First-principles data

| Compound | Symmetry | Functional | Remark | E(α = 1 μm⁻¹) [eV] |
|---|---|---|---|---|
| InSnAsSe | #156 | r2SCAN+rVV10 with independent particles and HSE06's gap, where absorption reaches 1 per μm | by direct transitions alone, 0.16 eV above the indirect gap | 0.63 |